Calculated properties

InAuNa$_2$As$_2$ (P2$_1$/m) by r2SCAN+rVV10 => shear modulus G 19 GPa, E 49 GPa
ScFeCaO$_4$ (Pnma) by r2SCAN+U => highest magnetic moment on any atom 3.98 Bohr magnetons, μ$_{0M}$ 0.00 T, FM stabilisation energy against the most favourable competing order -7 meV per magnetic atom
LiFeSe2 (P3m1) by r2SCAN+rVV10 => calculated band gap E$_g$ 0.72 eV
Os$_2$MgO$_6$ (Pnn2), (102) face by r²SCAN => surface energy σ 1.25 J m-2
GaZrO4 (P1) by r²SCAN => volumetric mass density 5.18 g/cm3, energy above the convex hull of competing phases 93 meV/atom, cohesion energy 5.97 eV/atom
Ta$_3$BN (Cmcm), (023) face by r²SCAN => surface energy σ 2.75 J m-2
Sc2SeS (R3m) by r²SCAN => V/N 19.0 Å^3/atom
NbHfTh$_2$Sb$_2$ (Immm) by r²SCAN => K$_0$ 109 GPa
Hg3ZnTe4 (I-42m), (110) surface by r2SCAN+rVV10 => surface energy σ 0.30 J m-2
CoFe$_3$LuB (P6/mmm) by r²SCAN => volumetric mass density 8.94 g/cm3, energy above the convex hull of competing phases 100 meV/atom, cohesion energy 5.07 eV/atom, N(E$_F$) 0.46 per eV per atom
Ti3V10O16 (R-3m) by r2SCAN+U => magnetization M 0.00 μ_B/atom
MnMoC (P2/m) by r²SCAN => enthalpy of formation -0.10 eV/atom
InErCs$_2$Br$_6$ (P2$_1$/c) by r2SCAN+rVV10 => V/N 38.6 Å^3/atom
VOBr (Pmmn) by r2SCAN+rVV10 => volumetric mass density 4.54 g/cm3, energy above the convex hull of competing phases 17 meV/atom, cohesion energy 5.09 eV/atom [measured: density 4.53 g/cm³ (X-ray density)]
Mo$_2$O$_3$ (Immm) by r2SCAN+U => magnetization M 0.00 μ_B/atom
CuGa2Si2 (R-3m) by r²SCAN => calculated band gap E$_g$ 0.00 eV